When C4H11NO2S [Pmn21] (+2.25% shear strain between [100] and [001]) is calculated with GW (G0W0 from HSE06), the calculated E_gap is 9.4 eV.
When CuRu4Sb3Sr2 [#115] is calculated with PBEsol+DMFT, the calculated E_gap is 0.0 eV.
When HfIn3Sc3Se8 [#166] is calculated with r2SCAN, the calculated E_gap is 0.2 eV.
When S6SnZr2 [#164] is calculated with rev-vdW-DF2, the calculated E_gap is 0.8 eV.
We ran r2SCAN+D3(BJ) on C17H15NO4 [#1] (P = 3 GPa) (remark: doubtful: the cell isn't fully relaxed) and found that its calculated E_gap is 2.4 eV.
We ran HSE06 on SrCaFeGeO6 [P42/mmc] and found that its calculated E_gap is 0.0 eV.
When Co4Fe3Ni5 [#123] is calculated with vdW-DF2, the calculated E_gap is 0.0 eV.
When ScSe2Tl [#166] is calculated with WC, the calculated E_gap is 0.5 eV.